DFT results

| formula | system | functional | length of the new Ti-S bond in the product [Å] |
|---|---|---|---|
| anatase TiO₂(001) with a terminal hydroxyl coverage of 4.7 OH/nm² | reaction OH* + EtSH → SEt* + H2O (surface group's replacement), 1.28 nm² surface cell | r2SCAN+rVV10 | 2.33 |